First-principles data

At the DFT (r2SCAN) level, AgPt₆Mo [No. 123] shows a bulk modulus of 248 GPa.
At the r2SCAN+SOC level, IrFe₃ [No. 123] shows an orbital moments (spins along c, Ir) of 0.092 μB and an orbital moments (spins along a, Ir) of 0.079 μB.
At the hybrid DFT (HSE06) level, the Ca(La)–Mg(Al) complex in rhombohedral lanthanum aluminium oxide [No. 167] (remark: the host may rearrange around Ca_La–Mg_Al(+2); a level of Ca_La–Mg_Al may be missing) shows a binding energy (positive if they attract) (Fermi level at the valence band's top) of 0.67 eV.
According to DFT (r2SCAN), YIr3Si7 [R-3c] has a field gradient Vzz (Ir) of -13.1 ×10²¹ V/m², a field gradient's asymmetry (Ir) of 0.62, a quadrupole coupling size (Ir) of 259 MHz and a highest NQR line (Ir) of 138 MHz.
According to DFT (r2SCAN), Co on Zr's site in amorphous ZrO2 (mean over sites, Fermi level at the valence band's top, against fcc Co and ω-Zr) (remark: the same calculation in HSE06 failed its lab check; a learned potential made the glass) has a formation energy (charge -1) of 9.77 eV, a formation energy (charge -2) of 11.66 eV and a formation energy (charge -3) of 15.49 eV.
According to r2SCAN with HSE06 band edges, Nb on Ti's site in TiSn3O8 [Immm] (in the growth that favours it most) (remark: further charges may be stable) has a formation energy with Fermi level in mid gap of -0.95 eV.
At the DFT (r2SCAN) level, Co₂FeHfB [No. 123] shows a log moment slope with log volume of 7.69.
According to DFT (r2SCAN), IrRu₅ [No. 189] has a field gradient Vzz (Ir) of -1.80 ×10²¹ V/m², a field gradient's asymmetry (Ir) of 0.00, a quadrupole coupling size (Ir) of 35.6 MHz and a highest NQR line (Ir) of 17.8 MHz.
According to r2SCAN+SOC, NiNbB₂ [No. 62] (remark: The undoped crystal's own electrons and holes change the coefficient by 10 μV/K or more up to 10²¹ per cm³ at 300 K, up to 10²¹ at 600 K and up to 10²¹ at 900 K, and the second set's often at heavier doping and lower temperature too. Those values, of which some even have their sign reversed, hang on the overlap, and on giving electrons and holes the same relaxation time. r2SCAN can close a real gap) has a undoped Seebeck coefficient (600 K) of -3 μV/K and a undoped Seebeck coefficient (900 K) of -5 μV/K.
At the r2SCAN+SOC level, holes in the valence band of ScBi₃Se₆ [No. 11] (remark: The undoped crystal's own electrons and holes change the coefficient by 10 μV/K or more up to 10¹⁹ per cm³ at 600 K and up to 10²⁰ at 900 K, and the second set's often at heavier doping and lower temperature too. Those values, of which some even have their sign reversed, hang on the gap, and on giving electrons and holes the same relaxation time. r2SCAN usually makes a gap too narrow. HSE06 gives these bands a gap of 0.56 eV) shows a Seebeck coefficient at 900 K (doping 1e+19 per cm³) of 1 μV/K.
According to DFT (r2SCAN), NiCuLa₂O₆ [No. 148] has a mean spins with what they induce (Cu) of 1.19 μB and a mean spins with what they induce (Ni) of 0.19 μB.
At the r2SCAN+rVV10 level, IrMgKCl₆ [No. 163] shows a field gradient Vzz (Ir) of 0.99 ×10²¹ V/m², a field gradient's asymmetry (Ir) of 0.00, a quadrupole coupling size (Ir) of 19.6 MHz and a highest NQR line (Ir) of 9.78 MHz.
At the HSE06+SOC level, marcasite iron ditelluride [No. 58] shows a undoped Seebeck coefficient (a, 600 K) of 408 μV/K, a undoped Seebeck coefficient (a, 900 K) of 224 μV/K, a undoped Seebeck coefficient (b, 600 K) of 333 μV/K, a undoped Seebeck coefficient (b, 900 K) of 280 μV/K, a undoped Seebeck coefficient (c, 600 K) of 652 μV/K and a undoped Seebeck coefficient (c, 900 K) of 482 μV/K.
At the DFT (r2SCAN) level, the 197Au Mössbauer effect in Sn₂AuMgBa [No. 119] shows a quadrupole splitting (Au) of -0.51 mm/s, a field gradient Vzz (Au) of -4.81 ×10²¹ V/m² and a field gradient's asymmetry (Au) of 0.00.
According to DD-RSH-CAM, As vacancy in BeGeAs2 [I-42d] has a transition level above valence band (+1/0) of 0.20 eV, a transition level below conduction band (+1/0) of 1.10 eV, a transition level above valence band (0/-1) of 0.64 eV and a transition level below conduction band (0/-1) of 0.65 eV.
At the DFT (r2SCAN) level, the 193Ir Mössbauer effect in Ir₆Ca₄O₁₉ [No. 197] shows a quadrupole splitting (Ir) of -1.87 mm/s, a field gradient Vzz (Ir) of -12.1 ×10²¹ V/m² and a field gradient's asymmetry (Ir) of 0.08.